At the r2SCAN+rVV10 level, a freestanding sheet of Ge1 Sb2 Se2 Te2 (space group No. 160) (1-layer) (remark: doubtful) shows a conduction band minimum below the vacuum level of 3.97 eV.
At the PBE level, the (11-20) surface of CGeSi6 (space group P3m1) (9.2 Å film) shows a conduction band minimum below the vacuum level of 4.52 eV.
According to PBE, a freestanding sheet of Ge1 S1 Se5 Sn2 (remark: doubtful) has a conduction band minimum below the vacuum level of 5.20 eV.
At the PBE+D3(BJ) level, a freestanding sheet of Bi1 Sb1 Se2 Te1 (space group No. 160) (2 layers thick) shows a conduction band minimum below the vacuum level of 4.73 eV.
According to PBEsol, the Te1 Zr1(11-20) surface (space group No. 187) (7.6 Å thick) has a conduction band minimum below the vacuum level of 3.83 eV.
According to HSE06, the chalcopyrite BeSiN$_2$(1 1 0) surface (7.2 Å thick) has a conduction band minimum below the vacuum level of 3.34 eV.
At the vdW-DF-cx level, a freestanding sheet of Mo2 S6 W1 (space group No. 8) (2 layers thick) (remark: doubtful) shows a conduction band minimum below the vacuum level of 4.31 eV.
According to r2SCAN, the 2H-SiGe(11-20) surface (7.8 Å layer with hydrogen surface passivation) has a conduction band minimum below the vacuum level of 2.93 eV.
At the rev-vdW-DF2 level, the Ge2 Si1 Sn1(11-20) surface (space group No. 160) (6.3 Å layer with hydrogen surface passivation) shows a conduction band minimum below the vacuum level of 3.76 eV.
Measurements on ZnS (phase not stated) find an electron affinity of 3.9 eV (300 K). According to LDA, the wurtzite ZnS(10-10) surface (9.8 Å thick) has a conduction band minimum below the vacuum level of 3.68 eV.
At the PBEsol+D3(BJ) level, the (100) surface of Ga3Al2P2As3 (space group Imm2) (6.0 Å film) shows a conduction band minimum below the vacuum level of 4.98 eV.
At the LDA level, a freestanding sheet of Ge2 S1 Se1 (space group No. 26) (1-layer) shows a conduction band minimum below the vacuum level of 3.65 eV.
According to PBEsol, the Cd1 Pb1 Te2(11-20) surface (space group No. 166) (4.4 Å thick) has a conduction band minimum below the vacuum level of 3.94 eV.
At the PBE level, the Cd1 In2 Se4(1 0 1) surface (space group No. 121) (5.3 Å thick) shows a conduction band minimum below the vacuum level of 4.52 eV.
At the r2SCAN+D4 level, a freestanding sheet of Al2 S1 Se1 (space group No. 160) (3 layers thick) shows a conduction band minimum below the vacuum level of 4.07 eV.
Experimentally, SnSe2 (P-3m1) has an electron affinity of 5.18 eV (n-type). At the PBE+D3 level, a freestanding sheet of CdI2-type SnSe$_2$ (2 layers thick) shows a conduction band minimum below the vacuum level of 5.56 eV.